## amorphous In-Ga-Zn-O (In:Ga:Zn = 2:3:1), O atom (bonded to 2 In and 1 Ga; 3.38 Å from the defect) at an O vacancy (charge +2; the missing O was bonded to 1 In, 1 Ga and 1 Zn; nearest metals Zn at 2.3 Å, In at 2.4 Å, Ga at 2.6 Å, In at 3.0 Å and In at 3.2 Å)
LAK on r²SCAN geometries results
remark: such values missed their lab check; a learned potential made the glass; includes a lasting rearrangement of the glass
C_Q (e²qQ/h) of ¹⁷O: 2.75 MHz

## amorphous In-Ga-Zn-O (In:Ga:Zn = 1:2:1), O atom (neighbours Ga at 1.86 Å (which has 5 O), Ga at 1.87 Å (4 O), Zn at 1.92 Å (4 O); 3.73 Å from the defect) at interstitial H (charge -1; as H on metal; nearest metals Zn at 1.6 Å, Ga at 1.9 Å, Ga at 3.0 Å, Ga at 3.1 Å and Ga at 3.2 Å)
LAK on r²SCAN geometries results
remark: such values missed their lab check; a learned potential made the glass; usually not the lowest form at this charge; the sign means little, as η is near 1
C_Q (e²qQ/h) of ¹⁷O: 4.07 MHz
electric field gradient asymmetry parameter: 0.90

## amorphous In-Ga-Zn oxide (In:Ga:Zn = 2:1:3), O atom (bonded to 2 In and 2 Zn at 1.97 to 2.15 Å), defect-free, quenched sample 7
LAK on r²SCAN geometries results
remark: such values missed their lab check; a learned potential made the glass
C_Q (e²qQ/h) of ¹⁷O: 1.93 MHz

## amorphous In-Ga oxide (In:Ga = 1:5), O atom (neighbours Ga at 1.86 Å (which has 4 O), Ga at 1.92 Å (5 O), In at 2.12 Å (5 O); 3.59 Å from the defect) at an O vacancy (charge 0; the missing O was bonded to 1 In and 2 Ga; nearest metals Ga at 1.5 Å, In at 1.8 Å, Ga at 2.3 Å, Ga at 3.2 Å and Ga at 3.4 Å)
LAK on r²SCAN geometries results
remark: such values missed their lab check; a learned potential made the glass; the sign means little, as η is near 1
C_Q (e²qQ/h) of ¹⁷O: -2.74 MHz
electric field gradient asymmetry parameter: 0.91

## amorphous In-Ga-Zn-O (In:Ga:Zn = 3:2:1), O atom (bonded to 3 In and 1 Ga; 2.73 Å from the defect) at an O vacancy holding two H (charge 0; as two H on metals; the missing O was bonded to 2 In and 1 Ga; nearest metals Ga at 2.0 Å, In at 2.0 Å, In at 2.2 Å, Ga at 3.2 Å and Ga at 3.4 Å)
LAK on r²SCAN geometries results
remark: such values missed their lab check; a learned potential made the glass
C_Q (e²qQ/h) of ¹⁷O: 2.55 MHz

## amorphous In-Zn mixed oxide with a molar In-to-Zn ratio of 1:1, O atom (bonded to 3 In and 1 Zn; 2.71 Å from the defect) at an O vacancy with one H 4.2 Å away (charge +1; as H on metal; the missing O was bonded to 3 In and 1 Zn; the metals nearest to the vacant site are In at 2.0 Å, In at 2.3 Å, In at 2.5 Å, Zn at 2.6 Å and Zn at 2.6 Å)
LAK on r²SCAN geometries results
remark: such values missed their lab check; a learned potential made the glass
C_Q (e²qQ/h) of ¹⁷O: 3.00 MHz

## amorphous In-Ga oxide (In:Ga = 2:1), O atom (bonded to 2 In and 1 Ga; 3.49 Å from the defect) at an O vacancy holding one H (charge -1; as H on metal; the missing O was bonded to 2 In and 1 Ga; nearest metals Ga at 1.9 Å, In at 2.2 Å, In at 2.3 Å, In at 3.0 Å and In at 3.6 Å)
LAK on r²SCAN geometries results
remark: such values missed their lab check; a learned potential made the glass; it may ionize in a larger cell; metals trap two of the electrons, and in HSE06 such forms are almost never as stable as charge +1; includes a lasting rearrangement of the glass
C_Q (e²qQ/h) of ¹⁷O: 4.38 MHz

## amorphous In-Ga-Zn oxide (In:Ga:Zn = 1:3:2), O atom (bonded to 2 Ga and 1 Zn; 2.94 Å from the defect) at an O vacancy (charge +2; the missing O was bonded to 1 In and 2 Ga; nearest metals In at 2.2 Å, Ga at 2.4 Å, Ga at 2.8 Å, Ga at 2.9 Å and Zn at 3.0 Å)
DFT (r2SCAN) results
remark: such values missed their lab check; a learned potential made the glass
C_Q (e²qQ/h) of ¹⁷O: 5.41 MHz
electric field gradient asymmetry parameter: 0.09

## amorphous In-Ga mixed oxide with a molar In-to-Ga ratio of 3:1, O atom (bonded to 3 In; 3.23 Å from the defect) at an O vacancy (charge 0; the missing O was bonded to 4 In; nearest metals In at 1.5 Å, In at 2.2 Å, In at 2.2 Å, In at 2.5 Å and In at 3.7 Å)
HSE06 on r²SCAN geometries results
remark: such values missed their lab check; a learned potential made the glass
C_Q (e²qQ/h) of ¹⁷O: 4.38 MHz

## amorphous Ga-Zn mixed oxide with a molar Ga-to-Zn ratio of 2:1, O atom (bonded to 2 Ga and 1 Zn; to 2 Ga and 2 Zn without the defect; 3.72 Å from the defect) at an O vacancy (charge +2; the missing O was bonded to 2 Ga and 1 Zn; nearest metals Zn at 2.4 Å, Ga at 2.5 Å, Ga at 2.8 Å, Ga at 2.9 Å and Zn at 3.3 Å)
DFT (r2SCAN) results
remark: such values missed their lab check; a learned potential made the glass; the sign means little, as η is near 1
C_Q (e²qQ/h) of ¹⁷O: -6.40 MHz
electric field gradient asymmetry parameter: 0.94

## amorphous In-Zn mixed oxide with a molar In-to-Zn ratio of 1:2, O atom (bonded to 1 In and 4 Zn at 1.97 to 2.43 Å), quenched sample no. 7, free of defects
r²SCAN with semicore states results
remark: such values missed their lab check; a learned potential made the glass
C_Q (e²qQ/h) of ¹⁷O: 2.55 MHz

## amorphous In-Ga-Zn oxide (In:Ga:Zn = 1:4:1), O atom (bonded to 1 In, 1 Ga and 1 Zn; 3.44 Å from the defect) at an O vacancy with one H 2.0 Å away (charge -1; as H on metal; the missing O was bonded to 1 In and 2 Ga; the metals nearest to the vacant site are Ga at 1.5 Å, In at 1.6 Å, Ga at 2.3 Å, Ga at 3.3 Å and Zn at 3.6 Å)
LAK on r²SCAN geometries results
remark: such values missed their lab check; a learned potential made the glass; metals trap two of the electrons, and in HSE06 such forms are almost never as stable as charge +1
C_Q (e²qQ/h) of ¹⁷O: 3.78 MHz